Simulation summary

r2SCAN+rVV10 gives a rearranged form of amorphous Al2O3 with OH, after replacing 3.6 OH per nm² by Cl (1.11 nm² cell) (remark: a rebuilt layer, which a real surface needn't reach; one patch of a glass that a learned potential made) a shift of the vacuum level from the unmodified surface (against the potential deep in the slab) of 2.35 eV.
ωB97M-V//r2SCAN+rVV10 with a CCSD(T) cluster correction gives the reaction Si2H5* → SiH* + SiH4(g) (elimination from an adsorbed fragment; the group's SiH3 leaves with one of its own H atoms) at the two atoms of one dimer (Ge-Si2H5 and Ge-H) on hydrogen-passivated (2×1) reconstruction of the silicon (001) surface, outside the reaction site (2.36 nm² cell) (remark: not checked against measurements) a reaction energy (to the separated products) of 2.05 eV, a reaction energy (to the adsorbed products, before desorption) of 1.91 eV and a desorption energy of the gaseous product of 0.14 eV.
PBE0-D3(BJ)/SMD//B3LYP-D4 with no outer waters and a literature proton hydration energy predicts that the loss of H⁺ from the neutral complex [WOF4(H2O)] to give [WOF4(OH)]⁻ in water (remark: the same calculation in ωB97M-V/SMD missed its lab check; the method's mean absolute error on like measurements is 4.1 log units) has a pKa at 25 °C of -4.0.
DFT-r2SCAN predicts that vacant O site near the boundary between Al2O3 and GaN(0001) (1.1 Å into the amorphous Al2O3 from interface 1, the Ga face, (0001), of GaN against Al2O3, at a site bonded to 2 Al + 1 Ga) (remark: one site in one model; a metastable level in HSE06; includes a wider rearrangement of the stack; not converged with the cell's size; the same calculation in HSE06 missed its lab check) has a transition level above valence band of GaN (+1/0) of 1.76 eV.
optB88-vdW//rev-vdW-DF2 gives PO(ads) on Ru(0001) (remark: the same calculation in rev-vdW-DF2 missed its lab check) a formation energy (against H2O(g), PH3(g) and H2(g)) of -2.05 eV.
RPBE//rev-vdW-DF2 predicts that the reaction RhF6(g) + (CH3)3CNH2(g) → Rh(s) + CH3CCH(g) + HCN(g) + 6 HF(g) (remark: this method missed its lab check, putting depositions too far uphill) has an electronic reaction energy of -2.51 eV, a reaction free energy with each gas at 1 bar (200 °C) of -7.20 eV, a reaction free energy with each gas at 1 bar (300 °C) of -8.09 eV and a reaction free energy with each gas at 1 bar (400 °C) of -8.98 eV.
LAK + Boltzmann transport with a constant mean free path gives ordered Zr0.5Ti0.5Te2 (P2/m, #10) (r2SCAN structure, axes b < c < a) (remark: the same calculation in r2SCAN missed its lab check; without dispersion, so weakly bound layers or chains may lie too far apart; so anisotropic that a polycrystal's value can lie far from the mean) an apparent carrier density from the size of the mean Hall coefficient at 295 K of 0.166 ×10²² cm⁻³ and a Hall mobility at 295 K per nm of mean free path of 6.31 cm²/(V s).
DFT-r2SCAN predicts that an O atom (bonded to 3 In and 1 Zn at 1.99 to 2.28 Å) (the lower in coupling of 2 such) in amorphous In-Ga-Zn-O (In:Ga:Zn = 10:1:1) (defect-free, quenched sample 2) (remark: such values missed their lab check; a learned potential made the glass) has a quadrupole coupling C_Q of ¹⁷O of -1.30 MHz and a field-gradient asymmetry η of 0.55.
r2SCAN+rVV10 predicts that the reaction Ga-O + HF → Ga-F + H-O of one molecule with one Ga-O bond in InGaZnO4 glass (at one 1.91 Å bond picked for a low transition state, with the attacked Ga bonded to 5 O, and the leaving O to 2 Ga and 1 In at angles of 104° and 105° to the bond, before the molecule comes) (remark: a learned potential made the glass) has a Bader charge of the attacked Ga of 1.94 e and a Bader charge of the leaving O of -1.28 e.
LAK on r2SCAN geometries gives an O atom (bonded to 1 In, 1 Ga and 1 Zn; 3.91 Å from the defect) at interstitial H (charge -1; as a hydroxyl; nearest metals In at 2.5 Å, Zn at 2.7 Å, In at 2.7 Å, In at 2.8 Å and In at 3.1 Å) in amorphous In-Ga-Zn-O (In:Ga:Zn = 3:1:1) (remark: such values missed their lab check; a learned potential made the glass; it may ionize in a larger cell; metals trap two of the electrons, and in HSE06 such forms are almost never as stable as charge +1; includes a lasting rearrangement of the glass) a quadrupole coupling C_Q of ¹⁷O of 3.96 MHz.
r2SCAN+rVV10 gives Pt(MeCp)Me3 adsorbed on hydroxylated wurtzite ZnO(10-10), with 3.0 terminal OH, 3.0 bridging OH and 3.0 H2O per nm² (coverage 0.75 per nm², intact) a deformation energy of the surface of 0.02 eV, a deformation energy of the adsorbate of 0.01 eV, an interaction energy of the deformed adsorbate and surface of -0.76 eV and a nonlocal dispersion term of the adsorption energy of -0.47 eV.
CCSD(T)//ωB97X-D3(BJ) gives the dissociation of ClCO into CCl and O in the gas phase (remark: not checked against measurements) a bond dissociation energy at 0 K of 7.14 eV.
r2SCAN ΔSCF on r2SCAN+rVV10 geometries predicts that a Ge atom (bonded to 2 H) of gaseous germylene (GeH2) (isolated molecule) (remark: a 3p hole stands in for the 3d one) has a core-level Ge 3d5/2 binding energy (from the vacuum level, calibrated to one measured line) of 37.54 eV, a core-level Ge 3d5/2 binding-energy shift (relative to Ge bonded to 4 H in gaseous GeH4) of 0.69 eV, an initial-state part of the Ge 3d5/2 shift (relative to Ge bonded to 4 H in gaseous GeH4) of 0.31 eV and a final-state (screening) part of the Ge 3d5/2 shift (relative to Ge bonded to 4 H in gaseous GeH4) of 0.38 eV.
DD-PBE0 on HSE06 geometries gives a P atom occupying a Si lattice site in zircon-type HfSiO4 (charge 0, spin 1/2, about C2 symmetry, nucleus: Si with 4 O at 1.62 to 1.63 Å, 5.5 Å from the atom with the most spin, mean of 2 alike) (remark: this charge is never the stable one) a net spin on the atom (in its Voronoi cell) of 0.001 electrons.
LAK on r2SCAN geometries gives SiC (polytype 4H, P63mc) with 3.8×10²⁰ cm⁻³ of Te impurities at 0.781% occupancy of the Si sublattice (periodic array of neutral dopants, site beside 4 C (hexagonal), at the undoped r2SCAN lattice, site symmetry 3m, no spin-orbit coupling) (remark: not checked against measurements; another form is close in energy, and other methods may prefer it; one dopant per cell can't show mixed charge states) a number of free carriers per dopant in the host's bands of 0.00.
DFT-PBEsol predicts that Hf0.5Zr0.5O2 in the antipolar Pbca structure, dual-substituted on the cation sublattice with 6.25% Lu and 6.25% Ta (stress-free, one quasi-random Hf14Zr14Lu2Ta2O64 cell) (remark: not checked against measurements) has an energy relative to the polar Pca21 phase of -14.1 meV per formula unit.
HSE06 on r2SCAN+rVV10 geometries gives O-deficient Si-doped monoclinic Hf0.5Zr0.5O2 (P21/c), 6.25% of cations replaced by Si and 3.12% of O sites vacant without charge compensation (stress-free, one quasi-random Hf15Zr15Si2O62 cell) (remark: not checked against measurements; the polar phase is strongly distorted) a highest filled level relative to the polar Pca21 phase's (aligned at the anions) of 0.04 eV and a lowest empty level relative to the polar Pca21 phase's (aligned at the anions) of -0.03 eV.
harmonic transition-state theory on RPBE//rev-vdW-DF2 predicts that Ni(CO)4(ads) → Ni(CO)3(ads) + CO(ads) on NiAl(110) (Al/Ni termination, Al precoverage 12.8 nm⁻²) (0.94 nm² cell) (remark: the saddle has no imaginary mode on a rigid slab; the surface itself rearranges; may be too fast, as any rise to the separated fragments isn't counted) has a log10 of the reaction probability per collision from the gas (300 °C) of -21.5.
harmonic transition-state theory on r2SCAN+rVV10//rev-vdW-DF2 predicts that CH3CH2C(O)CHCCHC* + O* → CH3CH2C(O)CHCCC* + OH* on Ir(211) (remark: the same calculation in rev-vdW-DF2 missed its lab check on barriers) has a log10 of the forward rate constant in s⁻¹ (200 °C, per site at unit coverages) of -9.9, a log10 of the forward rate constant in s⁻¹ (300 °C, per site at unit coverages) of -5.7, a log10 of the forward rate constant in s⁻¹ (400 °C, per site at unit coverages) of -2.8 and a log10 of the backward rate constant in s⁻¹ (300 °C, per site at unit coverages) of -2.2.
scalar-relativistic r2SCAN predicts that the Mg + Sc system (two neutral atoms in free space) (lowest electronic state found, positive if the Sc end is positive) has a dipole moment (1 Å apart) of 3.06 D, a dipole moment (1.1 Å apart) of 2.95 D, a dipole moment (1.2 Å apart) of 3.11 D, a dipole moment (1.3 Å apart) of 3.34 D, a dipole moment (1.4 Å apart) of 3.55 D and a dipole moment (1.5 Å apart) of 3.12 D.
ωB97X-D3(BJ) predicts that the gas-phase ligand exchange BF3 + BCl3 → BClF2 + BCl2F has a B-Cl distance (new bond in the first product) of 1.74 Å, a B-Cl Mayer bond order (new bond in the first product) of 1.30, a Hirshfeld charge on the B in the first product of 0.34 e, a B-F distance (new bond in the second product) of 1.32 Å, a B-F Mayer bond order (new bond in the second product) of 1.27 and a Hirshfeld charge on the B in the second product of 0.25 e.
r2SCAN+rVV10//rev-vdW-DF2 gives the reaction IrCl(CO)3* + SiCl3* → Ir(CO)3* + SiCl4* on Si-terminated IrSi(011) (axes b < a < c) (remark: this method puts whole depositions too far uphill) a reaction energy (each species adsorbed separately) of 0.87 eV.
detailed balance with unit sticking on r2SCAN+rVV10//rev-vdW-DF2 gives cyclo[CH2CH2CH2CH2CHCH] adsorbed on Si-terminated C49-TiSi2(021) (axes a < c < b) (remark: the same calculation in rev-vdW-DF2 missed its lab check on binding energies) a log10 of the desorption rate constant in s⁻¹ (200 °C) of 3.9, a log10 of the desorption rate constant in s⁻¹ (300 °C) of 6.3 and a log10 of the desorption rate constant in s⁻¹ (400 °C) of 8.0.
B2GP-PLYP-D3(BJ)//ωB97X-D3(BJ) gives the gas-phase dissociative ionization e⁻ + CH2SiMe3 → SiMe3 + CH2⁺ + 2 e⁻ (parent molecule: trimethylsilylmethyl radical) (remark: not checked against measurements) a thermochemical threshold energy at 0 K of 14.56 eV.